Calculated properties

AlAs [F-43m] (in tension along [110], other stresses relaxed) was studied in r²SCAN, where its minimum Al–As distance at maximum stress among atoms that are neighbors in the unstrained crystal equals 2.44 Å and its length of the longest original Al–As bond at the stress maximum equals 2.74 Å.